First-principles data

NiGeO₂(130) surface [P2₁, monoclinic] by r²SCAN+U (remark: may be polar) → surface energy γ 0.60 J m-2
HoAlO3 [Pnma], (100) surface by r²SCAN+U → surface energy γ 1.75 J m-2
ScAlCO(213̄0) surface [P6₃mc, hexagonal] by r2SCAN → surface energy γ 1.98 J m-2
ZrCr2 [Cmcm], (001) surface by r2SCAN → surface energy γ 2.19 J m-2
monoclinic Cu2SiS3 [Cc], (010) surface by r2SCAN → surface energy γ 0.49 J m-2
Sr₂NiNbO₆(100) surface [I4/m, tetragonal] by r2SCAN → surface energy γ 1.29 J m-2
HfMoN₂(100) surface [P4/mmm, tetragonal] by r2SCAN (remark: perhaps lowered by a distortion) → surface energy γ 2.01 J m-2
Mg₁₄GaAl(101̄0) surface [P6̄m2, hexagonal] by r2SCAN → surface energy γ 0.69 J m-2
PbCl2-type BaBrCl [Pnma], (001) surface by r²SCAN+rVV10 → surface energy γ 0.30 J m-2
Sc2Ti2O7 [Fd-3m], (331) surface by r2SCAN (remark: perhaps lowered by a distortion) → surface energy γ 1.00 J m-2
Ho5Al2Bi2 [Cmce], (100) surface by r²SCAN+rVV10 → surface energy γ 0.82 J m-2
spinel MgV₂O₄(310) surface [Fd3̄m, cubic] by r2SCAN (remark: may be polar) → surface energy γ 1.67 J m-2
Hf₄GaN₂(0001) surface [P6₃/mmc, hexagonal] by r2SCAN → surface energy γ 2.40 J m-2
MgPt2Si2 [P4/nmm], (101) surface by r2SCAN → surface energy γ 0.97 J m-2
bismuth ruthenate(331) surface [Fd3̄m, cubic] by r2SCAN → surface energy γ 0.93 J m-2
MnAu(211) surface [P4/mmm, tetragonal] by r2SCAN → surface energy γ 1.32 J m-2